First-principles data

| Formula | Space group | System | Theory | Remark | Result |
|---|---|---|---|---|---|
| Ni₂RuAgC | P4/mmm | - | AM05 | - | N(E) within ~0.2 eV of EF 1.139 states/eV per atom |
| Sn₂TaSc₃ | P3̄m1 | - | DFT (r2SCAN) | - | bulk modulus B0 94 GPa |
| PbH₃Cl | Cmc2₁ | at 1 GPa | rev-vdW-DF2 | - | average electron effective mass 0.35 m₀ |
| Pt5Si | P-62m | - | DFT (PBEsol) | - | atomic volume 15 Å³ per atom |
| Al₃Cu₃Ni | R3m | - | DFT (r2SCAN) | - | N(E) within ~0.2 eV of EF 0.315 states/eV per atom |
| Al₂In₄P₅As | P3m1 | - | hybrid DFT (HSE06) | - | average electron effective mass 0.12 m₀ |
| NaBaHgBi | F-43m | +1% biaxial strain in the (111) plane | DFT (r2SCAN) | doubtful | harmonic mean of the directional hole effective masses 0.892 m₀ |
| antifluorite Mg₂C | - | -1.5% biaxial strain parallel to (001) | DFT (PBEsol) | - | average electron effective mass 0.26 m₀ |
| Ni₃SrB | Imma | - | MACE-MPA-0 (machine-learned potential) | - | bulk modulus B0 94 GPa |
| HgCu₂SiSSe₃ | Cm | - | hybrid DFT (HSE06) | - | calculated band-gap energy 1.1 eV |
| C6H7N3O3 | P21/c | +1.6% biaxial strain in the (001) plane, other dimensions held | HSE06+D3(BJ) | doubtful | average electron effective mass 4.29 m₀ |
| MnNb₂Te₄ | C2/m | ++− spin pattern | mBEEF | - | maximum site-projected spin moment 4.100 Bohr magnetons; energy relative to the ferromagnetically initialized state -13.67 meV per Mn atom |
| HgPb₃S₃Se | R3m | - | rSCAN | doubtful: the k-points may have missed a band edge, or a crossing of bands | average electron effective mass 0.24 m₀ |
| Cr₂MgSrO₈ | I4̄m2 | - | hybrid DFT (HSE06) | - | atomic volume 14 Å³ per atom |
| CoMoNb | P3m1 | - | DFT (PBEsol) | - | total magnetic moment per atom 0.2 Bohr magnetons per atom |
| MoTiS₂Te₂ | P3m1 | - | HSE06+D3(BJ) | - | calculated minimum direct energy gap 1.107 eV |